Computed values

crystal  symmetry  functional  result
Cu3TcBr2F6  C2/m  r²SCAN  site moments (Tc) 1.71 μB
Li5CmO5  C2/m  r²SCAN  site moments (Cm) 4.93 μB
Sr8InGa2  C2/m  r²SCAN  site moments (In) -0.16 μB; site moments (Ga) -0.06 μB
SrFe3Si2  P63/mmc  r²SCAN  site moments (Sr) -0.05 μB; site moments (Si) -0.06 μB